{"formula": "crystalline TaC on amorphous Al2O3 with 4.5 O/nm² between them", "xc": "r²SCAN", "remark": "a learned potential made the glass; this method failed its lab check", "effective gate work function φm,eff [eV]": 6.120}
{"formula": "largely disordered La₃Cr/amorphous hafnium oxide, with 7 interfacial O atoms per nm²", "xc": "r²SCAN", "remark": "a learned potential made the glass; this method failed its lab check", "effective gate work function φm,eff [eV]": 3.320}
{"formula": "crystalline MoW/amorphous hafnium oxide, with 2 interfacial O atoms per nm²", "xc": "r²SCAN", "remark": "a learned potential made the glass; this method failed its lab check", "effective gate work function φm,eff [eV]": 4.056}
{"formula": "Y₃Ti/amorphous alumina", "xc": "r²SCAN", "remark": "a learned potential made the glass; this method failed a lab check: effective work function on HfO₂", "effective gate work function φm,eff [eV]": 3.395}
{"formula": "Ni₃Pt/amorphous hafnium oxide", "xc": "r²SCAN", "remark": "a learned potential made the glass; this method failed a lab check: effective work function on HfO₂", "effective gate work function φm,eff [eV]": 4.544}
{"formula": "largely disordered Zn3Pt on amorphous Al2O3 with 2 O/nm² between them", "xc": "r²SCAN", "remark": "a learned potential made the glass; this method failed its lab check", "effective gate work function φm,eff [eV]": 4.627}
{"formula": "crystalline MgZr on amorphous HfO2 with 2 O/nm² between them", "xc": "r²SCAN", "remark": "a learned potential made the glass; this method failed its lab check", "effective gate work function φm,eff [eV]": 3.411}
{"formula": "crystalline iridium/amorphous hafnium oxide", "xc": "r²SCAN", "remark": "a learned potential made the glass; this method failed its lab check", "effective gate work function φm,eff [eV]": 5.057}
{"formula": "largely disordered Mg3Ru on amorphous ZrO2 with 4.5 O/nm² between them", "xc": "r²SCAN", "remark": "a learned potential made the glass; this method failed its lab check", "effective gate work function φm,eff [eV]": 3.393}
{"formula": "nickel/amorphous zirconia", "xc": "r²SCAN", "remark": "a learned potential made the glass; this method failed a lab check: effective work function on HfO₂", "effective gate work function φm,eff [eV]": 4.300}
{"formula": "crystalline OsTa/amorphous alumina", "xc": "r²SCAN", "remark": "a learned potential made the glass; this method failed its lab check", "effective gate work function φm,eff [eV]": 4.260}
{"formula": "crystalline AlRu/amorphous hafnium oxide, with 4.5 interfacial O atoms per nm²", "xc": "r²SCAN", "remark": "a learned potential made the glass; this method failed its lab check", "effective gate work function φm,eff [eV]": 4.253}
{"formula": "crystalline Ir₃Zr/amorphous zirconia, with 2 interfacial O atoms per nm²", "xc": "r²SCAN", "remark": "a learned potential made the glass; this method failed its lab check", "effective gate work function φm,eff [eV]": 4.438}
{"formula": "largely disordered CdMg/amorphous zirconia, with 7 interfacial O atoms per nm²", "xc": "r²SCAN", "remark": "a learned potential made the glass; this method failed its lab check", "effective gate work function φm,eff [eV]": 4.031}
{"formula": "largely disordered Ba₃Al/amorphous hafnium oxide, with 4.5 interfacial O atoms per nm²", "xc": "r²SCAN", "remark": "a learned potential made the glass; this method failed its lab check", "effective gate work function φm,eff [eV]": 3.393}
{"formula": "Y₃Zr/amorphous zirconia", "xc": "r²SCAN", "remark": "a learned potential made the glass; this method failed a lab check: effective work function on HfO₂", "effective gate work function φm,eff [eV]": 3.624}
{"formula": "crystalline NbTaC2 on amorphous ZrO2 with 4.5 O/nm² between them", "xc": "r²SCAN", "remark": "a learned potential made the glass; this method failed its lab check", "effective gate work function φm,eff [eV]": 3.780}
{"formula": "crystalline gold/amorphous zirconia, with 7 interfacial O atoms per nm²", "xc": "r²SCAN", "remark": "a learned potential made the glass; this method failed its lab check", "effective gate work function φm,eff [eV]": 6.636}
{"formula": "crystalline TcW/amorphous hafnium oxide, with 4.5 interfacial O atoms per nm²", "xc": "r²SCAN", "remark": "a learned potential made the glass; this method failed its lab check", "effective gate work function φm,eff [eV]": 4.465}
{"formula": "crystalline MoTaN₂/amorphous hafnium oxide, with 4.5 interfacial O atoms per nm²", "xc": "r²SCAN", "remark": "a learned potential made the glass; this method failed its lab check", "effective gate work function φm,eff [eV]": 4.658}
{"formula": "NbW/amorphous silica", "xc": "r²SCAN", "remark": "a learned potential made the glass", "effective gate work function φm,eff [eV]": 3.802, "metal work function after separation from the dielectric [eV]": 3.716}
{"formula": "crystalline Os₃Cu/amorphous zirconia, with 7 interfacial O atoms per nm²", "xc": "r²SCAN", "remark": "a learned potential made the glass; this method failed its lab check", "effective gate work function φm,eff [eV]": 5.572}
{"formula": "Re₃Hf/amorphous zirconia", "xc": "r²SCAN", "remark": "a learned potential made the glass; this method failed a lab check: effective work function on HfO₂", "effective gate work function φm,eff [eV]": 3.870}
{"formula": "V₃Mn/amorphous zirconia", "xc": "r²SCAN", "remark": "a learned potential made the glass; this method failed a lab check: effective work function on HfO₂", "effective gate work function φm,eff [eV]": 3.935}
{"formula": "crystalline V3TiN4 on amorphous HfO2 with 7 O/nm² between them", "xc": "r²SCAN", "remark": "a learned potential made the glass; this method failed its lab check", "effective gate work function φm,eff [eV]": 4.312}
{"formula": "largely disordered TaY/amorphous alumina, with 2 interfacial O atoms per nm²", "xc": "r²SCAN", "remark": "a learned potential made the glass; this method failed its lab check", "effective gate work function φm,eff [eV]": 3.133}
{"formula": "Ca3Cd on amorphous Al2O3", "xc": "r²SCAN", "remark": "a learned potential made the glass; this method failed a lab check: effective work function on HfO₂", "effective gate work function φm,eff [eV]": 3.173}
{"formula": "AlPt/amorphous zirconia", "xc": "r²SCAN", "remark": "a learned potential made the glass; this method failed a lab check: effective work function on HfO₂", "effective gate work function φm,eff [eV]": 3.990}
{"formula": "largely disordered Zr₃Ba/amorphous hafnium oxide", "xc": "r²SCAN", "remark": "a learned potential made the glass; this method failed its lab check", "effective gate work function φm,eff [eV]": 3.230}
{"formula": "InNb/amorphous hafnium oxide", "xc": "r²SCAN", "remark": "a learned potential made the glass; this method failed a lab check: effective work function on HfO₂", "effective gate work function φm,eff [eV]": 3.879}
{"formula": "InTi/amorphous hafnium oxide", "xc": "r²SCAN", "remark": "a learned potential made the glass; this method failed a lab check: effective work function on HfO₂", "effective gate work function φm,eff [eV]": 3.721}
{"formula": "crystalline CdZr/amorphous hafnium oxide", "xc": "r²SCAN", "remark": "a learned potential made the glass; this method failed its lab check", "effective gate work function φm,eff [eV]": 3.529}